Computed values

CdS2Zn (R3m, no. 160), ε_[0001] = -1.6%, uniaxial by PBEsol → elastic strain energy 1.772 meV per atom, axial stress under uniaxial loading (tensile positive) -1.486 GPa
CGeSi2 (R3m, no. 160) by PBEsol → V/N 15 Å^3/atom
InGaAl3N5 (R3m) by r2SCAN → V/N 12 Å^3/atom
CdIn2GeO6 (R-3) by r2SCAN → elastic constant C13 73.77 GPa, elastic constant C33 228.7 GPa, elastic constant C44 53.72 GPa, Poisson's ratio from the Hill-averaged bulk and shear moduli 0.303, speed of sound (longitudinal, polycrystalline) 5.932 km/s, polycrystalline transverse sound velocity 3.155 km/s
K2AgIrCl6 (P-3m1), -0.5% uniaxial strain along [1-100] by PBEsol → V/N 27 Å^3/atom
AuPd4Sn (C2/m, no. 12) by r2SCAN → cell parameter a 8.861 Å, b 3.941 Å, c 5.812 Å, D_calc 12.76 g/cm3, average nearest-neighbor distance ⟨dNN⟩ 2.792 Å, conventional unit-cell parameter β 108.0 °
FLiO3Se (C2/m, no. 12), with the lattice vectors of LiSO3F by r2SCAN+D3(BJ) → softest optical mode frequency at q = 0 (negative if unstable) 45.86 1/cm
ClS2ScSr (C2/m, no. 12) by DD-r2SCANH → theoretical energy gap 3.8 eV
CsIO6Sr2 (R3, no. 146) by PBEsol → c 16.58 Å, D_calc 4.962 g/cm3, mean interatomic distance between strontium and its 6 nearest neighbouring atoms 2.526 Å
BeCs4P2 (R-3m, no. 166) by MACE-MPA-0 (machine-learned potential) (remark: without LO-TO splitting) → highest-frequency Γ mode without LO–TO splitting 895 1/cm
Ag2BO4Sc (I-4, no. 82) by SevenNet-0 (machine-learned potential) (remark: without LO-TO splitting) → highest-frequency Γ mode without LO–TO splitting 829 1/cm
Cu2S3TeV (Cm, no. 8), ε_biax = +1.5% in the (001) plane, all other strains zero by r2SCAN+D3(BJ) → average nearest-neighbor distance ⟨dNN⟩ 2.247 Å, distance from tellurium to the closest atom in its first coordination shell 2.545 Å, longest Te bond length in the first coordination shell 2.562 Å
Bi2O7Sr2 (Imma, no. 74) by SevenNet-0 (machine-learned potential) → formation energy -1.7 eV per atom
IrNbSi (F-43m, no. 216) by PET-MAD-S 1.6 (machine-learned potential) → B0 191 GPa
S3Sc2Y (P-3m1, no. 164) by PBEsol → density of electronic states g(E) within roughly 0.2 eV on either side of the Fermi level 0.475 states/eV per atom, shear modulus (VRH average) 56.12 GPa, Young's modulus (Voigt–Reuss–Hill average) 143.4 GPa, elastic constant C11 178.2 GPa, elastic constant C12 55.86 GPa, elastic constant C13 87.34 GPa
Na2PS4Sc (P2/m, no. 10) by LDA → theoretical energy gap 1.0 eV
O4Sn2Ti (P-3m1, no. 164) by BEEF-vdW → V/N 18 Å^3/atom
CdNa2Se4Si (I-42m, no. 121) by HSE06 → theoretical energy gap 2.8 eV
IrSiTa (F-43m, no. 216) by B3PW91 → theoretical minimum direct energy gap 2.709 eV
Ba2AgO3 (Immm) by PBEsol → softest optical mode frequency at q = 0 (negative if unstable) 84.21 1/cm
Nb2MnRu (Fm-3m) by HSE12 → theoretical energy gap 0.0 eV
SbPSe (Immm) by SevenNet-0 (machine-learned potential) → softest optical mode frequency at q = 0 (negative if unstable) -79.03 1/cm
GaNi2Ti2 (Cmmm, no. 65) by PBEsol → B0 134 GPa
F6GaInKNa (F-43m, no. 216) by rev-vdW-DF2 → V/N 15 Å^3/atom
InNi5Te (P4/mmm, no. 123) by optB86b-vdW → density of electronic states g(E) within roughly 0.2 eV on either side of the Fermi level 0.601 states/eV per atom
CuZn2Zr3 (P4mm, no. 99) by r2SCAN → c-axis resistivity–mean free path product 28.33 10⁻¹⁶ Ω m²
KSrRhF6 (P312), +1.5% biaxial strain in the (11-20) plane by SevenNet-l3i5 (machine-learned potential) → elastic strain energy 1.352 meV per atom, average of the two in-plane principal stresses (tension taken as positive) 0.833 GPa
BrClMg2S4Sb2 (Cm, no. 8) by mBEEF → V/N 24 Å^3/atom
CdRh2Zn3 (Cmmm, no. 65) by SevenNet-l3i5 (machine-learned potential) (remark: doubtful: it relaxed to a cell whose proportions differ from the given one's by over 8%; without LO-TO splitting) → highest-frequency Γ mode without LO–TO splitting 229 1/cm
CuS3Sn (R-3, no. 148), ε_[0001] = -1.5%, uniaxial by rSCAN → theoretical energy gap 0.0 eV
AuAlO2 (Pna21) by SevenNet-0 (machine-learned potential) (remark: without LO-TO splitting) → highest-frequency Γ mode without LO–TO splitting 847 1/cm
AuPdRhZr (Pmmm, no. 47) by HSE06 → V/N 16 Å^3/atom